Computed values

r2SCAN run on C2SSbZr4 [No. 187] (remark: doubtful) finished: 300 K lattice-scattering resistivity along c = 88.83 μΩ·cm
PBEsol run on GeLu2Ni2Si [No. 187], at the lattice parameters of La2Ni2GeSi (remark: doubtful) finished: 300 K lattice-scattering resistivity along c = 129.5 μΩ·cm
PBEsol run on Au2BaMgZn2 [No. 164], at the lattice parameters of BaMgAu2Al2 (remark: doubtful) finished: 300 K lattice-scattering resistivity along c = 128.2 μΩ·cm
r2SCAN run on Ba2CuGa2Zn [No. 187] (remark: doubtful) finished: 300 K lattice-scattering resistivity along c = 245.8 μΩ·cm
PBEsol run on C2Sc3Te2Y [No. 156] (remark: doubtful) finished: 300 K lattice-scattering resistivity along c = 341.0 μΩ·cm
PBEsol run on Al7GeSr2 [No. 115] (remark: doubtful) finished: 300 K lattice-scattering resistivity along c = 162.7 μΩ·cm
r2SCAN run on Ir2Pt [No. 164] finished: 300 K lattice-scattering resistivity along c = 8.989 μΩ·cm, dimensionless electron–phonon coupling λel-ph = 0.495, mean free path le of conduction electrons at room temperature = 6.663 nm
PBEsol run on AlZr [P-3m1] finished: 300 K lattice-scattering resistivity along c = 122.5 μΩ·cm, mean free path le of conduction electrons at room temperature = 2.822 nm; vs expt.: AlZr (Cmcm): resistivity = 105 μΩ cm (293 K)